PET-MAD-S 1.6 (machine-learned potential) run on monoclinic ordered Hf0.25Ti0.75Si in Pm, biaxial ε_∥ = +1.5%, (001) plane finished: energy relative to the unstrained cell = 5.816 meV/atom, mean in-plane stress, positive in tension = 3.968 GPa
SevenNet-l3i5 (machine-learned potential) run on PdSn4 in Ccce, -1.5% uniaxial strain along [001], other dimensions held finished: energy relative to the unstrained cell = 1.181 meV/atom, uniaxial stress, positive in tension = -1.046 GPa
PBEsol run on rhombohedral Co1 O1 in R3m, -3% biaxial strain parallel to (0001), zero out-of-plane strain (remark: doubtful) finished: energy relative to the unstrained cell = 21.58 meV/atom
PET-OMat-S (machine-learned potential) run on monoclinic B4 Fe3 Mn1 in Pm, biaxial ε_∥ = -1%, (001) plane finished: energy relative to the unstrained cell = 2.270 meV/atom, mean in-plane stress, positive in tension = -4.521 GPa
PBE run on orthorhombic Ge2 Rb1 Ru2 in Fddd, +2% biaxial strain parallel to (100), zero out-of-plane strain finished: energy relative to the unstrained cell = 9.933 meV/atom, mean in-plane stress, positive in tension = 3.655 GPa
PBEsol run on orthorhombic Mo1 O9 W2 in Cmmm, ε_[010] = -2.4%, uniaxial finished: energy relative to the unstrained cell = 10.12 meV/atom, uniaxial stress, positive in tension = -8.712 GPa
Stillinger-Weber (force field) run on rhombohedral Cd2 S3 Se1 Zn2 in R3m, ε_[0001] = -1.5%, uniaxial finished: energy relative to the unstrained cell = 1.722 meV/atom, uniaxial stress, positive in tension = -1.609 GPa
RPBE run on CoNi3Si8 in Pmmm, +2.25% shear strain between [001] and [100] finished: energy relative to the unstrained cell = 0.721 meV/atom, shear stress = 0.765 GPa